According to CCSD(T)//ωB97X-D3(BJ), dissociative electron attachment to gas-phase WO2 yielding O⁻ and WO (remark: not checked against measurements; some of this molecule's thresholds have a large triples correction; a ground state's spin is unsure) has a reaction threshold energy from thermochemistry at 0 K of 5.32 eV.
At the B2GP-PLYP-D3(BJ)//ωB97X-D3(BJ) level, dissociative electron attachment to gas-phase InBrI yielding I⁻ and InBr (remark: not checked against measurements) shows a reaction threshold energy from thermochemistry at 0 K of -2.02 eV.
According to ωB97M-V//ωB97X-D3(BJ), the Br⁺ + Si + 2e⁻ channel in the electron ionization of gas-phase SiBr (remark: not checked against measurements) has a reaction threshold energy from thermochemistry at 0 K of 15.44 eV.
According to B2GP-PLYP-D3(BJ)//ωB97X-D3(BJ), the gas-phase dissociative electron attachment e⁻ + ZnMe(tBu) → Zn(tBu) + CH3⁻ (remark: not checked against measurements) has a reaction threshold energy from thermochemistry at 0 K of 2.92 eV.
According to CCSD(T)//ωB97X-D3(BJ), the gas-phase dissociative ionization e⁻ + CClI3 → CI3⁺ + Cl + 2 e⁻ has a reaction threshold energy from thermochemistry at 0 K of 10.21 eV.
At the CCSD(T)//ωB97X-D3(BJ) level, the gas-phase ion-pair formation e⁻ + GaCl2(NMe2) → GaCl(NMe2)⁺ + Cl⁻ + e⁻ (remark: not checked against measurements) shows a reaction threshold energy from thermochemistry at 0 K of 8.09 eV.
According to B2GP-PLYP-D3(BJ)//ωB97X-D3(BJ), the gas-phase dissociative electron attachment e⁻ + AlMe2(StBu) → AlMe2⁻ + StBu (remark: not checked against measurements) has a reaction threshold energy from thermochemistry at 0 K of 3.15 eV.
According to PBE0-D3(BJ)//ωB97X-D3(BJ), the gas-phase dissociative electron attachment e⁻ + SiMe3(iPr) → SiMe3 + iPr⁻ (remark: not checked against measurements) has a reaction threshold energy from thermochemistry at 0 K of 3.80 eV.
At the PBE0-D3(BJ)//ωB97X-D3(BJ) level, the gas-phase ion-pair formation e⁻ + NEt2 → CH3CHNCH2CH3⁺ + H⁻ + e⁻ (parent molecule: diethylaminyl radical) (remark: not checked against measurements) shows a reaction threshold energy from thermochemistry at 0 K of 9.12 eV.
According to r2SCAN-D4//ωB97X-D3(BJ), the gas-phase ion-pair formation e⁻ + EtCOOH → CH3CHC(O)OH⁺ + H⁻ + e⁻ (parent molecule: propionic acid) (remark: not checked against measurements) has a reaction threshold energy from thermochemistry at 0 K of 11.58 eV.
At the ωB97M-V//ωB97X-D3(BJ) level, the gas-phase DI process e⁻ + RhF(NH2) → 2e⁻ + RhF⁺ + NH2 (remark: not checked against measurements; a ground state's spin is unsure) shows a reaction threshold energy from thermochemistry at 0 K of 11.85 eV.
According to ωB97M-V//ωB97X-D3(BJ), the gas-phase DEA channel Ru(CO)3(PF3) + e⁻ → Ru(CO)3⁻ + PF3 (remark: not checked against measurements) has a reaction threshold energy from thermochemistry at 0 K of 0.10 eV.
According to ωB97M-V//ωB97X-D3(BJ), the gas-phase dissociative electron attachment e⁻ + GaClBr → GaCl + Br⁻ (remark: not checked against measurements) has a reaction threshold energy from thermochemistry at 0 K of -1.87 eV.
At the ωB97M-V//ωB97X-D3(BJ) level, F atom elimination from SiFClBr upon gas-phase electron capture to leave the SiClBr⁻ anion (remark: not checked against measurements) shows a reaction threshold energy from thermochemistry at 0 K of 3.27 eV.
According to ωB97M-V//ωB97X-D3(BJ), the gas-phase dissociative electron attachment e⁻ + SiF(NMe2)2 → SiF(NMe2) + NMe2⁻ (remark: not checked against measurements) has a reaction threshold energy from thermochemistry at 0 K of 1.26 eV.
According to B2GP-PLYP-D3(BJ)//ωB97X-D3(BJ), the gas-phase dissociative ionization e⁻ + Rh(EtCp)(cod) → Rh(EtCp) + cod⁺ + 2 e⁻ (cod: 1,5-cyclooctadiene) (remark: not checked against measurements) has a reaction threshold energy from thermochemistry at 0 K of 12.81 eV.
At the CCSD(T)//ωB97X-D3(BJ) level, the gas-phase dissociative ionization e⁻ + CH2=NH → H2CN + H⁺ + 2 e⁻ (parent molecule: methanimine) shows a reaction threshold energy from thermochemistry at 0 K of 17.31 eV.
According to PBE0-D3(BJ)//ωB97X-D3(BJ), the gas-phase dissociative electron attachment e⁻ + Zn(allyl)Me → Zn(allyl) + CH3⁻ (remark: not checked against measurements) has a reaction threshold energy from thermochemistry at 0 K of 2.98 eV.
At the ωB97M-V//ωB97X-D3(BJ) level, the gas-phase ion-pair formation e⁻ + SnMe2(CF3) → SnMe(CF3)⁻ + CH3⁺ + e⁻ (remark: not checked against measurements) shows a reaction threshold energy from thermochemistry at 0 K of 9.88 eV.
According to CCSD(T)//ωB97X-D3(BJ), the gas-phase dissociative ionization e⁻ + PhNO2 → C6H4NO2⁺ (SMILES O=[N+]([O-])c1[c]cccc1) (rearranged) + H + 2 e⁻ (parent molecule: nitrobenzene) has a reaction threshold energy from thermochemistry at 0 K of 12.54 eV.
At the CCSD(T)//ωB97X-D3(BJ) level, the gas-phase ion-pair formation e⁻ + As(SiMe3)Cl2 → As(SiMe3)Cl⁺ (rearranged) + Cl⁻ + e⁻ (remark: not checked against measurements) shows a reaction threshold energy from thermochemistry at 0 K of 7.49 eV.
According to PBE0-D3(BJ)//ωB97X-D3(BJ), the ionizing collision of an electron with a free SiH3(NCO) molecule producing SiH2(NCO) + H⁺ + 2e (remark: not checked against measurements) has a reaction threshold energy from thermochemistry at 0 K of 17.33 eV.
At the B2GP-PLYP-D3(BJ)//ωB97X-D3(BJ) level, the ionizing collision of an electron with a free RuF2(CO) molecule producing RuF(CO) + F⁺ + 2e (remark: not checked against measurements) shows a reaction threshold energy from thermochemistry at 0 K of 21.50 eV.
At the CCSD(T)//ωB97X-D3(BJ) level, the gas-phase dissociative electron attachment e⁻ + MoMe → Mo + CH3⁻ (remark: not checked against measurements) shows a reaction threshold energy from thermochemistry at 0 K of 1.98 eV.
According to B2GP-PLYP-D3(BJ)//ωB97X-D3(BJ), the gas-phase dissociative electron attachment e⁻ + Mo(EtCp)(CO)(NO) → Mo(EtCp)(CO) + NO⁻ (remark: not checked against measurements; spin-contaminated) has a reaction threshold energy from thermochemistry at 0 K of 3.86 eV.
According to CCSD(T)//ωB97X-D3(BJ), electron-impact ion-pair formation from gas-phase Au(C2H4) giving C2H4⁺ + Au⁻ (remark: not checked against measurements) has a reaction threshold energy from thermochemistry at 0 K of 8.70 eV.
At the ωB97M-V//ωB97X-D3(BJ) level, the gas-phase dissociative ionization e⁻ + CF2BrCF2Br → CF2BrCF2 + Br⁺ + 2 e⁻ (parent molecule: 1,2-dibromotetrafluoroethane) shows a reaction threshold energy from thermochemistry at 0 K of 14.53 eV.
According to PBE0-D3(BJ)//ωB97X-D3(BJ), dissociative electron attachment to gas-phase CrOCl2 yielding O⁻ and CrCl2 (remark: not checked against measurements) has a reaction threshold energy from thermochemistry at 0 K of 3.09 eV.
According to B2GP-PLYP-D3(BJ)//ωB97X-D3(BJ), electron-impact cracking of InF2 gas to InF⁺ + F + 2e⁻ (remark: not checked against measurements) has a reaction threshold energy from thermochemistry at 0 K of 12.51 eV.
At the r2SCAN-D4//ωB97X-D3(BJ) level, H atom elimination from TeHF upon gas-phase electron capture to leave the TeF⁻ anion (remark: not checked against measurements) shows a reaction threshold energy from thermochemistry at 0 K of 0.51 eV.
At the B2GP-PLYP-D3(BJ)//ωB97X-D3(BJ) level, the gas-phase dissociative ionization e⁻ + W(CF3)Cl5 → WCl5 + CF3⁺ + 2 e⁻ (remark: not checked against measurements) shows a reaction threshold energy from thermochemistry at 0 K of 10.10 eV.
At the ωB97M-V//ωB97X-D3(BJ) level, the gas-phase dissociative ionization e⁻ + V(O)Me → VO + CH3⁺ + 2 e⁻ (remark: not checked against measurements) shows a reaction threshold energy from thermochemistry at 0 K of 12.14 eV.